First-principles data

* α-cristobalite SiO2(101) with 4.9 single silanols per nm², reaction O-H* + SiMe3Cl + H2O → O-SiMe3* + HCl + H2O (first ligand exchange), 1.63 nm² cell: r2SCAN+rVV10 (remark: not checked against measurements) pre-reaction co-adsorption energy of both molecules, negative for binding -1.30 eV, net reaction energy including product desorption, from separated reactants to separated products -0.22 eV, reaction energy ΔE, separated reactants → separated products, at the most favorable site found -0.30 eV, reaction energy ΔE, separated reactants → adsorbed products (before desorption) -1.13 eV, energy required to desorb both gaseous products 0.90 eV